* a free-standing (100) film of 6 cation layers cut from polar orthorhombic (Pca21) ZrO2, polar axis c, 1×2 cell, bare, doped with 1 Sn for Zr per 51 Å² cell, dopants in the second cation layer: one-shot HSE06 on r²SCAN+rVV10 orbitals and geometries (remark: the same calculation in r2SCAN+rVV10 missed its lab check; the doped film is only metastable with the dopants in the middle) segregation energy from the film's middle (negative if favorable) -0.055 eV per Sn